When a neutral missing Ti atom (v_Ti) (site 3 of 3) in Ti₅Pt₃Ni₂Ge₅ (space group C2, #5) (30-atom cell, from the pure elements) is calculated with hybrid DFT (HSE06) (remark: doubtful: it includes the strain energy of another functional's geometry), the formation energy is 4.7 eV.
We ran DFT-PBEsol on neutral interstitial Ba (Baᵢ) in BaRhBiO₆ (space group P312, #149) (27-atom cell, from the pure elements) and found that its formation energy is -4.2 eV.
When a neutral O interstitial in Rh5GaS8 (space group I-4m2) (28-atom cell, from the pure elements) is calculated with MS-B86bl (remark: doubtful: it includes the strain energy of another functional's geometry), the formation energy is -0.9 eV.
When a neutral missing F atom (v_F) (6-fold site) in Fr₃LuF₆ (space group I4/m, #87) (30-atom cell, from the pure elements) is calculated with DFT (r2SCAN) (remark: doubtful), the formation energy is 6.6 eV.
We ran DFT (r2SCAN) on a neutral O vacancy in Hf4O (space group Pm-3m) (40-atom cell, Hf-rich) and found that its formation energy is 0.4 eV.
We ran r²SCAN+rVV10 on a neutral missing N atom (v_N) in CoCNO₂H₅Cl₂ (space group C2/c, #15) (48-atom cell, from the pure elements) (remark: doubtful) and found that its formation energy is 4.0 eV.
When a neutral Hf-on-Zr antisite in HfZrCTe (space group P63mc) (32-atom cell, from the pure elements) is calculated with DFT (r2SCAN), the formation energy is 0.2 eV.
When a neutral missing P atom (v_P) (next to 2 Al and 2 Ga) in InGa₂Al₂P₅ (space group I4̄m2, #119) (30-atom cell, from the pure elements) is calculated with hybrid DFT (HSE06) (remark: doubtful: it includes the strain energy of another functional's geometry), the formation energy is 4.3 eV.